Calculated properties

Calculations on a bilayer of boron phosphide on WSSe (Se-W-S from the bottom) sliding from AbA Bc to AbA Ca stacking (sites lettered from the bottom, anions in capitals, strained to a common lattice) with rev-vdW-DF2 (remark: not checked against measurements; only one of the two stackings is stable, so it can't switch) yield a change in electrostatic potential difference across the slab (vacuum above minus vacuum below) of -8.3 mV and a 2D ferroelectric polarization (half the magnitude of the out-of-plane dipole change per area on switching) of 0.037 pC/m.
Calculations on parallel bilayer WSi₂N₄, AbBcBbA BcCaCcB → AbBcBbA CaAbAaC sliding (under a vertical pressure of 8 GPa, sites lettered from the bottom, anions in capitals) with HSE06-D3(BJ) on r²SCAN+rVV10 geometries (remark: not checked against measurements) yield a change in electrostatic potential difference across the slab (vacuum above minus vacuum below) of -674.9 mV and a 2D ferroelectric polarization (half the magnitude of the out-of-plane dipole change per area on switching) of 2.988 pC/m.